Calculations on breakdown of CH₃C(C)NC already adsorbed on nickel (111) into CH₃CC* and CN* with optB88-vdW//rev-vdW-DF2 (remark: the same calculation in rev-vdW-DF2 missed its lab check) yield an activation energy (E_a) relative to the adsorbed reactant state of 1.04 eV.